We ran DFT (PBEsol) on In6PN4Sb (P3m1) and found that its theoretical E_gap is 0.00 eV.
When Ca2HfZrSb4 (P2/m) is calculated with MS-PBEl, the theoretical E_gap is 0.00 eV.
We ran GW (G0W0@PBEsol) on monoclinic scheelite BiO4V and found that its theoretical E_gap is 3.69 eV.
We ran HSE06+D3(BJ) on Si3GeTe4I4 (P1) and found that its theoretical E_gap is 1.40 eV.